First-principles data

r2SCAN run on thortveitite (Sc2Si2O7) (space group C2/m) finished: magnetization M = 0.00 μ_B/atom
r2SCAN+U run on spinel CoFe2O4 (space group Fd-3m) finished: magnetization M = 1.00 μ_B/atom [observed: saturation moment per atom = 0.529 μB (spinel)]